single Mo adatom on the Cu(111) surface whose outermost layer is one-quarter Ge / transition-state theory on PBEsol with r2SCAN+rVV10's prefactor (remark: not checked against measurements; the added element's arrangement is assumed; only a scale, as the barrier is under 3 kT) / rate per path of hopping in the easiest direction (250 °C) 1.9e+11 s⁻¹ / rate per path of hopping in the easiest direction (400 °C) 3.2e+11 s⁻¹
lone Cu adatom on 3% biaxially compressed Ru(0001) / transition-state theory on PBEsol with r2SCAN+rVV10's prefactor (remark: not checked against measurements) / rate per path of hopping in the easiest direction (25 °C) 2.9e+10 s⁻¹ / rate per path of hopping in the easiest direction (100 °C) 6.6e+10 s⁻¹
Re_1 on W(110) / transition-state theory on PBEsol with r2SCAN+rVV10's prefactor (remark: the same calculation in r2SCAN+rVV10 missed its lab check on barriers) / rate per path of hopping in the easiest direction (25 °C) 3e-06 s⁻¹ / rate per path of hopping in the easiest direction (100 °C) 0.011 s⁻¹ / rate per path of hopping in the easiest direction (250 °C) 120 s⁻¹ / rate per path of hopping in the easiest direction (400 °C) 22000 s⁻¹
single Co adatom on the Mo(110) surface whose outermost layer is one-quarter Ni / transition-state theory on RPBE with r2SCAN+rVV10's prefactor (remark: not checked against measurements; the added element's arrangement is assumed) / rate per path of hopping in the easiest direction (25 °C) 3000 s⁻¹ / rate per path of hopping in the easiest direction (100 °C) 210000 s⁻¹ / rate per path of hopping in the easiest direction (250 °C) 2.8e+07 s⁻¹ / rate per path of hopping in the easiest direction (400 °C) 4.1e+08 s⁻¹